First-principles data

r²SCAN predicts that Ca2Rh3Cd (R-3m) (on the lattice of Ca2Rh3Zn) (remark: without LO-TO splitting) has an ω_max(Γ) of 311 cm⁻¹.